DFT results

MgSiAsP (Cc)
functional: r2SCAN with HSE06 band edges
p type limit above valence band: 0.19 eV
n type limit below conduction band: -0.13 eV

Ga2GeSe (I-42d)
functional: r2SCAN with HSE06 band edges
p type limit above valence band: 0.14 eV
n type limit below conduction band: 0.13 eV

WS2 (P-6m2)
functional: r2SCAN+rVV10 with HSE06 band edges
p type limit above valence band: -2.97 eV
n type limit below conduction band: -0.74 eV

NaSmSe2 (R-3m)
functional: r2SCAN+rVV10 with HSE06 band edges
p type limit above valence band: 0.39 eV
n type limit below conduction band: -0.37 eV

KAgO (I4/mmm)
functional: r2SCAN with HSE06 band edges
remark: only lower bounds
p type limit above valence band: 0.19 eV
n type limit below conduction band: 0.01 eV

DyBi2O4I (P4/mmm)
functional: r2SCAN with HSE06 band edges
p type limit above valence band: 0.34 eV
n type limit below conduction band: -0.39 eV

AlTaO4 (Pbcn)
functional: r2SCAN with HSE06 band edges
remark: only lower bounds
p type limit above valence band: 1.65 eV
n type limit below conduction band: 0.23 eV

delafossite LaCuO2
functional: r2SCAN with HSE06 band edges
p type limit above valence band: 0.51 eV
n type limit below conduction band: 1.16 eV

BiCuS2 (Pnma)
functional: r2SCAN+rVV10 with HSE06 band edges
p type limit above valence band: -0.04 eV
n type limit below conduction band: 0.31 eV

Ga4SnSb2Se (I-42m)
functional: r2SCAN+rVV10 with HSE06 band edges
p type limit above valence band: 0.17 eV
n type limit below conduction band: 0.42 eV

La2MoO6 (I4_1/acd)
functional: r2SCAN with HSE06 band edges
remark: only lower bounds
p type limit above valence band: 1.16 eV
n type limit below conduction band: 0.17 eV

ZrSnF6 (P2/c)
functional: r2SCAN+rVV10 with HSE06 band edges
p type limit above valence band: 1.39 eV
n type limit below conduction band: 1.78 eV

orthorhombic AgGaS2
functional: r2SCAN with HSE06 band edges
p type limit above valence band: -0.06 eV
n type limit below conduction band: 0.62 eV

Ge3O4 (P4_2/mbc)
functional: r2SCAN with HSE06 band edges
p type limit above valence band: 0.33 eV
n type limit below conduction band: 1.20 eV

Bi3SbTe6 (R-3m)
functional: r2SCAN+rVV10 with HSE06 band edges
p type limit above valence band: -0.26 eV
n type limit below conduction band: 0.00 eV

SrSnV2O8 (C2/c)
functional: r2SCAN with HSE06 band edges
remark: only lower bounds
p type limit above valence band: 1.60 eV
n type limit below conduction band: 0.66 eV